Computed values

In experiments on unstrained LiF (Fm-3m), the band gap is 13.6 eV (direct). When wurtzite LiF (P63mc) (-2% biaxial strain in the (11-20) plane) is calculated with GW (G0W0@PBE), the theoretical energy gap is 12.03 eV.